First-principles data

crystal	symmetry	case	functional	remark	result
Mn2PdSi	Fm-3m	(211) facet	DFT (r2SCAN)	perhaps lowered by a distortion	surface energy 1.4 J/m2
Tl2Ti2O7	Fd-3m	-	hybrid DFT (HSE06)	-	computed least direct gap 1.00 eV; computed band gap with spin-orbit coupling 0.69 eV; density 7.99 g/cm³; energy above competing phases 99 meV/atom
CuCrTiO4	P2/m	-	r2SCAN+U	-	formation energy -2.3 eV/atom
In2SiTe5	P-1	-	r2SCAN+rVV10	-	volume 36 Å³/atom
Al4As2Se3	R-3m	-	r2SCAN+rVV10	-	computed least direct gap 0.95 eV
Mg3ScN3	Pmma	-	DFT (r2SCAN)	-	density 2.98 g/cm³; energy above competing phases 145 meV/atom; cohesive energy 4.50 eV/atom
NaZnBi	F-43m	-	r2SCAN+rVV10	-	bulk modulus 40 GPa
SnNbF6	C2/m	-	PET-OMat, harmonic, on a structure that the potential relaxed and DFT didn't	-	lowest optical phonon at Γ (negative if imaginary) by a learned potential 36 cm⁻¹; highest phonon at Γ without the LO shift by a learned potential 492 cm⁻¹; lowest phonon among the waves that double the cell (negative if imaginary) by a learned potential 21 cm⁻¹; most imaginary phonon (negative, or 0 if there is none) by a learned potential 0 cm⁻¹; top of the phonon spectrum by a learned potential 542 cm⁻¹; mean phonon frequency by a learned potential 237 cm⁻¹
BeCN2	R-3m	-	DFT (r2SCAN)	-	formation energy -0.2 eV/atom
Fe16Al6GeO32	P1	-	DFT (r2SCAN)	-	bulk modulus 198 GPa
ZrCo4Ge2	P42/mnm	-	DFT (PBEsol)	-	density 8.77 g/cm³; energy above competing phases 47 meV/atom; states at Fermi level 0.99 per eV per atom
BaRuF5	P212121	double counting: following, bands: pbesol, kelvin: 600	PBEsol+DMFT at 600 K	-	share of one kind of magnetic ion in the states at the poorer edge of the gap by DMFT 89 %
LiMnOs3	P-1	-	DFT (r2SCAN)	-	largest atomic moment 3.77 μB; magnetisation 0.00 T; size of the spin polarisation at Fermi level 0.00 %; lead of parallel spins over the best other order -241 meV per magnetic atom
Fe5Al6	Immm	-	DFT (r2SCAN)	-	largest atomic moment 2.47 μB; magnetisation 0.00 T; size of the spin polarisation at Fermi level 0.00 %; lead of parallel spins over the best other order -17 meV per magnetic atom
Cu2Ni3O5	C2/m	-	r2SCAN+U	-	volume 9 Å³/atom
FeCo2Rh2	P4/m	(100) facet	DFT (r2SCAN)	-	work function 4.4 eV